DFT results

formula  space group  functional  result
MoNiB2  Amm2, No. 38  r²SCAN  ρ(300 K) 31.0 μΩ-cm
Li2BaPt3P3  P-6m2, No. 187  GGA-PBEsol  total magnetic moment per atom 0.00 μ_B/atom